tantalum disilicide in P3212, no. 153, neutral point defect O_i, 27-atom cell / r2SCAN / largest shift of a host atom: 0.201 Å
2H-molybdenum diselenide in P63/mmc, no. 194, neutral point defect H_i, 24-atom cell / rev-vdW-DF2 / largest shift of a host atom: 0.050 Å
AgO in P42/mmc, neutral C interstitial, 32-atom cell / PBE / largest shift of a host atom: 1.416 Å
Ga2AlN3 in Imm2, no. 44, neutral point defect O_i, 30-atom cell / PBEsol / largest shift of a host atom: 0.609 Å
β-Li3N in P63/mmc, neutral H interstitial, 24-atom cell / PBEsol / largest shift of a host atom: 0.090 Å
Cs2Se in Pnma, neutral H interstitial, 24-atom cell / PBEsol / largest shift of a host atom: 0.104 Å
Ba7Ga4As9 in Pmmn, no. 59, neutral point defect Ba_i, 40-atom cell / PBEsol / largest shift of a host atom: 0.913 Å
In2GaN3 in P3m1, no. 156, neutral point defect Li_i, 36-atom cell / PBE / largest shift of a host atom: 0.136 Å